Task: estimate the r²SCAN result for interstitial Nb in amorphous TiN (starting positions at the largest voids, after relaxation, mean over sites) (remark: a learned potential made the glass).
Answer: q_Bader(Nb) at the energy minimum 1.18 e